Ru<sub>2</sub>As<sub>3</sub>P [Pm]
functional: DFT-r2SCAN
remark: without LO-TO splitting
highest Γ-point phonon frequency: 413 cm⁻¹